DFT results

InPO2 [R-3m] by DFT (PBEsol) -> bulk modulus 130 GPa